The etch step F2(g) → F (on a further Ge and a further Ge) + F (on its neighbour Si), with the surface's Ge-Ge parted (the first reaction of F2 near the Ge-Si back bond of (*Si)2GeF2; once the site has reacted with 1 F2) on Si0.5Ge0.5(100)-(2×1), with one F on each dimer atom (at a site where one Ge atom starts bonded to F at 1.72, F at 1.77, Si at 2.39, Si at 2.40 Å, 1.22 nm² cell) was studied in transition-state theory on RPBE//r2SCAN+rVV10 (remark: r2SCAN+rVV10 missed its lab check on barriers; another bond may react more easily; one random arrangement of the alloy; the saddle may be that of another motion), where its log10 of the rate per empty site in s⁻¹ for gas-phase reactant at 1 Torr crossing the barrier at 25 °C equals -2.2, its log10 of the rate per empty site in s⁻¹ for gas-phase reactant at 1 Torr crossing the barrier at 250 °C equals 0.1 and its log10 of the rate per empty site in s⁻¹ for gas-phase reactant at 1 Torr crossing the barrier at 600 °C equals 1.5.